Computed values

compound & symmetry & functional & net magnetic moment μ [μ_B/atom] \\
\hline
CuGePS & Pca21 & r2SCAN+rVV10 & 0.00 \\